Computed values

compound	case	theory	remark	result
wurtzite AlN with As on 4.17% of the anion sites	stress-free, Al48N46As2 cell	r2SCAN+rVV10	-	volume/cation 21.47 Å^3; c-to-a ratio 1.601; u_avg (wurtzite internal parameter) 0.3822
2×1-reconstructed Si(100) with both atoms of each dimer terminated by one H apiece	tricarbonyl(cycloheptatriene)molybdenum adsorbed, 1.18 nm² surface unit cell	transition-state theory on rev-vdW-DF2//r2SCAN+rVV10	not checked against measurements	log10 k_des (k_des in s⁻¹) for desorption of the intact molecule at 150 °C 12.9
Cr–Pt pair (neutral atoms, isolated)	spin-polarized (unrestricted), lowest state found	scalar-relativistic LDA	unlike r2SCAN's	net number of unpaired spins at a separation of 1.2 Å 2
amorphous phase of InGaZnO4 (3 K/ps quench)	Ga atom (bonded to 4 O; 3.66 Å from the defect) at an O vacancy holding one H (charge -1; as H on metal; the missing O was bonded to 2 Ga and 1 Zn; nearest metals Ga at 1.6 Å, Zn at 1.7 Å, Ga at 2.1 Å, Ga at 3.1 Å and Zn at 3.5 Å)	LAK on r2SCAN geometries	such values missed their lab check; a learned potential made the glass; it may ionize in a larger cell; metals trap two of the electrons, and in HSE06 such forms are almost never as stable as charge +1	⁷¹Ga QCC (C_Q) -19.3 MHz